{"formula": "RbTaBr6", "sg": "R-3m", "xc": "DFT-LDA", "remark": "doubtful: the result may owe much to the strain of another method's geometry", "electron band mass [m₀]": 1.88}
{"formula": "TaKN₂", "sg": "Fd3̄m", "xc": "PET-MAD-S 1.6+D3(BJ) (machine-learned potential)", "bulk modulus K [GPa]": 104}
{"formula": "Ga₃CoSc₃Ge₂", "sg": "P6̄2m", "case": "under uniaxial strain of +1.5% in the [11̄00] direction", "xc": "r²SCAN+rVV10", "density of states within about 0.2 eV of the Fermi energy [states/eV per atom]": 0.288, "E_strain [meV per atom]": 1.877, "uniaxial tensile stress (negative in compression) [GPa]": 2.394}
{"formula": "NiCo₃Ge₄", "sg": "C2/m", "xc": "HSE06 hybrid DFT", "volume [A^3/atom]": 12.9}
{"formula": "C2H4P4", "sg": "Cc", "case": "at 1.5 GPa", "xc": "rVV10", "remark": "without LO-TO splitting", "ω_max(Γ) [cm-1]": 3014}
{"formula": "CuCo₃WTa", "sg": "R3m", "xc": "r²SCAN+rVV10", "formation enthalpy [eV per atom]": 0.03}
{"formula": "HgAg₂Yb₃Ge₃", "sg": "Imm2", "xc": "r2SCAN meta-GGA", "formation enthalpy [eV per atom]": -0.58}
{"formula": "AuAg4In", "sg": "Cmmm", "xc": "r2SCAN meta-GGA", "volume [A^3/atom]": 18.0}
{"formula": "Ru₃Si", "sg": "Fm3̄m", "xc": "r²SCAN+rVV10", "magnetic moment per atom [Bohr magnetons per atom]": 0.74}
{"formula": "Sn₂HfS₅Se", "sg": "Cm", "case": "pressurized to 1 GPa", "xc": "MS2", "calculated minimum vertical band gap [eV]": 1.315}
{"formula": "Ni₃Pt₃Hf₂", "sg": "Pmmm", "xc": "DFT (PBEsol)", "volume [A^3/atom]": 14.2}
{"formula": "Zn2SnSiAs4", "sg": "I-4", "xc": "SCAN0", "volume [A^3/atom]": 22.9}
{"formula": "NaAlTe2", "sg": "I-42d", "xc": "r2SCAN meta-GGA", "lowest zone-center optical phonon frequency (negative if imaginary) [cm-1]": 40.10}
{"formula": "RuTlKF₆", "sg": "F4̄3m", "xc": "SevenNet-l3i5 (machine-learned potential)", "volume [A^3/atom]": 18.0}
{"formula": "Ni₂Ru₆Sc₃Lu", "sg": "R3m", "xc": "r2SCAN meta-GGA", "volume [A^3/atom]": 15.8}
{"formula": "Ti₂CN", "sg": "C2/m", "xc": "r2SCAN meta-GGA", "volume [A^3/atom]": 9.8}
{"formula": "C₄H₁₂Cl₂CoN₂₀", "sg": "P4nc", "case": "pressurized to 16 GPa", "xc": "DFT (PBEsol)", "maximum local spin moment [Bohr magnetons]": 0.777}
{"formula": "CoAu2Ga2", "sg": "P3m1", "xc": "r2SCAN meta-GGA", "magnetic moment per atom [Bohr magnetons per atom]": 0.33}
{"formula": "trinickel boride", "sg": "I4̄2m", "case": "in the unit cell of Fe₃B", "xc": "HSE06 hybrid DFT", "density of states within about 0.4 eV of the Fermi energy [states/eV per atom]": 0.467}
{"formula": "C₁₀H₂F₄O₂S", "sg": "P1̄", "xc": "HSEsol", "remark": "doubtful", "orientationally averaged effective hole mass (harmonic average) [m₀]": 6.417}
{"formula": "Ti₂Mo₂S₃Te₅", "sg": "P3m1", "xc": "r²SCAN+rVV10", "density of states within about 0.4 eV of the Fermi energy [states/eV per atom]": 0.376}
{"formula": "NiAs-type MoN", "sg": "P63/mmc", "case": "+5.4% shear strain between [11-20] and [1-100]", "xc": "PET-MAD-S 1.6 (machine-learned potential)", "E_strain [meV per atom]": 10.88, "shear stress τ [GPa]": 6.737}
{"formula": "Al₂Ga₃P₃As₂", "sg": "R3m", "case": "in the unit cell of In₃Al₂P₃As₂", "xc": "HSE06 hybrid DFT", "calculated band gap E_g [eV]": 1.23}
{"formula": "VBiO₃", "sg": "R3c", "xc": "WC", "magnetic moment per atom [Bohr magnetons per atom]": 0.40}
{"formula": "HfIrSn", "sg": "P-62m", "xc": "mBEEF", "formation enthalpy [eV per atom]": -0.78}
{"formula": "Pd₆Zn₂B", "sg": "Fm3̄m", "xc": "DFT (PBEsol)", "remark": "without LO-TO splitting", "ω_max(Γ) [cm-1]": 623}
{"formula": "Co₂WNb₂Ti", "sg": "I4mm", "case": "+3% (001) biaxial strain", "xc": "HSE06 hybrid DFT", "calculated band gap E_g [eV]": 0.00}
{"formula": "GaIn₅P₄Sb₂", "sg": "Pmm2", "case": "+1.6% (010) biaxial strain", "xc": "r2SCAN meta-GGA", "longest P–X distance (X = first-shell neighbor) [Å]": 2.609, "strain perpendicular to the (010) plane [%]": -0.994}
{"formula": "Al₂Li₃La", "sg": "P6/mmm", "xc": "DFT-LDA", "remark": "doubtful: the cells may differ in a second way, such as a distortion that only some of them made, so their differences needn't come from the stated change", "density of states within about 0.2 eV of the Fermi energy [states/eV per atom]": 0.739}
{"formula": "h-boron nitride", "case": "-1.5% (0001) biaxial strain", "xc": "r²SCAN+rVV10", "a [Å]": 2.464, "lattice parameter c [Å]": 6.510, "crystal density [g/cc]": 2.408, "average nearest-neighbour interatomic distance [Å]": 1.422, "shortest B–X distance (X in the first shell) [Å]": 1.422, "longest B–X distance (X = first-shell neighbor) [Å]": 1.422, "experiment": "unstrained BN (graphite-like, P63/mmc): density 2.25 g/cm³ (crystal specific gravity); unstrained BN (hexagonal, h-BN, P63/mmc): a = 2.507 Å (297 K)"}
{"formula": "Ru3CuGa4", "sg": "R-3m", "case": "at 8 GPa", "xc": "r2SCAN meta-GGA", "density of states within about 0.2 eV of the Fermi energy [states/eV per atom]": 0.238}
{"formula": "Pb₂SeS₃", "sg": "Pmc2₁", "xc": "PET-MAD-S 1.6 (machine-learned potential)", "bulk modulus K [GPa]": 50}